Computed values

formula	symmetry	system	method	remark	result
the gas-phase reaction TaF2(OH)3 → TaF2(OH)2 + OH	-	-	ωB97M-V//PBE0-D3(BJ)	not checked against measurements	BDE at 298 K 476.7 kJ/mol; reaction free energy at 298 K and 1 bar 427 kJ/mol; reaction free energy at 500 K and 1 bar 393 kJ/mol; reaction free energy at 700 K and 1 bar 360 kJ/mol
cubic Mo	No. 229	freestanding 0.67 nm (110) film, 3 atomic layers, with 7.1 Cl atoms/nm² adsorbed in an ordered layer on the top face	RPBE on rescaled r2SCAN geometries	not checked against measurements; the adsorbed atoms are so close that they probably repel and overlap	adsorption energy per Cl atom relative to ½ Cl2 (negative = bound, no ZPE) -2.32 eV
gaseous Ga(OH2)⁻	-	triplet, in loosely held pieces, anion of: aquagallium	r2SCAN-D4//ωB97X-D3(BJ)	the singlet is spin-contaminated, so the true gap is probably about twice this	electronic energy of the singlet state with respect to the triplet state 0.10 eV
rutile TiO2 with 1 Ti replaced by Ga and 1 interstitial lithium in a supercell of 8 formula units	-	lowest arrangement found, stress-free, space group P-1	DD-PBE0 on r2SCAN+rVV10 geometries	not checked against measurements	computed bandgap 3.43 eV
bare W(110)	-	surface W atom (bonded to 10 W, and to C and Pt of the adsorbate; 0.1 Å above the adsorbate-free surface's top heavy atom) beside reacted Pt(MeCp)Me3 (split into C8H13Pt (on W) and CH3 (on W)), coverage 0.88 per nm²	r2SCAN ΔSCF on r2SCAN+rVV10 geometries	its lab check passed, but had no case like this; other products may be lower	W 4f7/2 XPS peak position on a Fermi-referenced binding-energy scale calibrated with one measured line 31.45 eV; W 4f7/2 binding energy shift relative to the substrate peak 0.06 eV; W 4f7/2 core-level shift excluding final-state screening, relative to the same line of the substrate 0.22 eV; screening component of the substrate-referenced tungsten 4f7/2 binding-energy shift -0.16 eV
oxygen interstitial (O_i) in a-In-Ga-Zn-O with In:Ga:Zn = 2:3:1	-	charge 0, as a peroxide ion, with O bonded to Ga at 1.94 Å, In at 2.12 Å, and O bonded to Ga at 2.00 Å, In at 2.61 Å	r²SCAN	a learned potential made the glass	d_O–O 1.488 Å; highest harmonic wavenumber of the defect with the host atoms frozen 826 1/cm; mean QTAIM charge of those O atoms -0.73 e
NH2 adsorbed on Si-terminated C54-TiSi2(111)	-	-	rev-vdW-DF2	this method missed its lab check	formation energy relative to NH3(g) and H2(g) -0.77 eV
AlN:B (8.33 cat%), layered hexagonal structure with the layers fixed flat	-	stress-free, one quasi-random Al44B4N48 cell	PBEsol	not checked against measurements	a lattice parameter 3.216 Å; cell length c 4.281 Å
SiH adsorbed on Si-terminated ZrSi2(021) (axes c < a < b)	-	-	rev-vdW-DF2	-	shortest Si_ads–Si_surf distance 2.25 Å; minimum bond length from adsorbed-species silicon to surface zirconium 2.91 Å; d(Si–H) in the adsorbate 1.49 Å
Σ3 asymmetric tilt grain boundary in face-centred cubic aluminum that joins an (552) plane to an (112) plane about the [1-10] tilt axis	-	-	r²SCAN	this method missed its lab check	interfacial energy of the grain boundary 0.239 J/m²; excess volume per area, ΔV/A 0.19 Å
CH3NH2 adsorbed on Al/Ni-terminated NiAl(110)	-	-	RPBE//rev-vdW-DF2	the same calculation in rev-vdW-DF2 missed its lab check	E_ad (negative = bound) -0.52 eV; energy of formation from CH4(g), NH3(g) and H2(g) 0.64 eV
GaN:Y (16.7 cat%), layered hexagonal structure with the layers fixed flat	-	clamped to the wurtzite phase's (0001) plane at +3% biaxial strain, one quasi-random Ga40Y8N48 cell	r²SCAN	not checked against measurements	relative energy (wurtzite film = 0) 325.0 meV per formula unit
cleavage of the Si–N bond in the silicon nitride model cluster Si(NHSiH3)3-NH2 by aqueous OH⁻ in the presence of N(CH3)4⁺	-	3 further explicit waters, etchant at 1 mol/L, its parts already together, associative path	LC-ωPBE-D3(BJ)/SMD//B3LYP-D4	this method missed its lab check; ωB97M-V's Si-N barriers are far below those from measured etch rates	Gibbs free energy of activation ΔG‡ at 25 °C for the greatest climb from the reactants or any previously reached minimum 50.9 kJ/mol; log10 k (Eyring, per bond, k in s⁻¹, 25 °C, 1 M preassociated etchant) 3.9
In-Ga-Zn oxide (amorphous, 2:1:2 metal atomic ratio)	-	O atom (bonded to 1 In, 1 Ga and 2 Zn; 3.65 Å from the defect) at interstitial H (charge -1; as a hydroxyl; nearest metals Ga at 2.5 Å, Ga at 2.6 Å, Zn at 2.7 Å, Zn at 2.7 Å and Zn at 3.0 Å)	r²SCAN	not checked against measurements; a learned potential made the glass; it may ionize in a larger cell; metals trap two of the electrons, and in HSE06 such forms are almost never as stable as charge +1; includes a lasting rearrangement of the glass; without the cell's charged background, about 0.2 eV higher per unit of positive charge; with the core hole its sign may differ	initial-state contribution to the O 1s binding energy shift from the average over O atoms in the defect-free film 0.13 eV; ΔE_B(O 1s, initial state) with respect to the same site in the defect-free cell -0.02 eV
an isolated pair of neutral Be and Pd atoms	-	lowest electronic state found, head-on collision, by centre-of-mass energy	scalar-relativistic r2SCAN	not checked against measurements	apsis of the collision at 1000 eV 0.3577 Å; apsis of the collision at 3000 eV 0.2207 Å
HCl/InP(110) (8.2 molecules nm⁻² adsorbed on the clean surface)	-	1.47 nm² cell	r2SCAN+rVV10	a rebuilt layer, which a real surface needn't reach; this method missed its lab check on level shifts	highest occupied state of the slab's upper half relative to the vacuum level -6.58 eV; LUMO energy of the top half of the slab with respect to the vacuum level -4.73 eV